DFT results

We ran SevenNet-l3i5 (machine-learned potential) on ThCN (#12) (ε$_{biax}$ = +2% in the (100) plane) and found that its atomic volume is 17.3 Å³/atom.